orthorhombic NaSrNi2N2 (space group No. 47) by r2SCAN -> E_form -0.3 eV per atom